Task: estimate the HSE06 result for Au$_2$Sc$_2$SeS$_3$ in Cm, No. 8.
Answer: heat of formation -1.2 eV/atom